First-principles data

Crystal & Theory & Calculated G₀W₀+SOC gap difference E_g(direct) − E_g(fundamental) [eV] \\
\hline
ZnTe & G0W0 from r²SCAN (with r²SCAN's spin-orbit coupling added) & 0.00 \\